When Cd3N2 (R-3c) is calculated with HSE06, the theoretical band gap is 0.00 eV.

We ran HISS on Y6C3SeS2 (C2/m, monoclinic) and found that its theoretical band gap is 0.76 eV.